Calculations on NaFePtO4 [P2/m] (temperature: 300) with Boltzmann equation in PET-OMat, on a structure that the potential relaxed and DFT didn't yield a mean lattice thermal conductivity at 300 K by the Boltzmann equation in a learned potential of 10.73 W/(m K), a lattice thermal conductivity in its best direction at 300 K by the Boltzmann equation in a learned potential of 20.82 W/(m K), a lattice thermal conductivity in its worst direction at 300 K by the Boltzmann equation in a learned potential of 2.04 W/(m K), a ratio of the best direction's lattice thermal conductivity to the worst's at 300 K by the Boltzmann equation in a learned potential of 10.22, a mean lattice thermal conductivity with one isotope of each element at 300 K by the Boltzmann equation in a learned potential of 10.79 W/(m K) and a mean width of the phonons, as a share of their frequency, at 300 K by the Boltzmann equation in a learned potential of 2.23 %.
With linear response in r²SCAN, we obtain for Sc4ZrP5 [P6_3/mmc] (spin-orbit: if heavy) an electron-phonon coupling λ of 0.77.
Calculations on CsAsOF2 [P2_12_12_1] with HSE yield a calculated band gap of 5.39 eV.
With phonons alone in PBEsol, with the spins held in order, at 300 K, we obtain for ScMnPt2 [P4/mmm] a phonon-limited mean free path of electrons at 300 K of 16.4 nm and a phonon-limited resistivity at 300 K of 12.62 μΩ cm.
Calculations on MoB2 [R-3m] with vdW-DF3-opt2 yield a magnetic moment of 0.00 μB per atom.
Calculations on Ho3OsO7 [C2221] with HSE (remark: 4f levels left out) yield a calculated least direct gap of 2.38 eV.
Calculations on In2Sn2Bi [Cmcm] with r²SCAN yield a volume of 29.1 Å³ per atom.
Calculations on Cs2LaS2 [R-3m] with vdW-DF3-opt2 yield a volume of 40.9 Å³ per atom.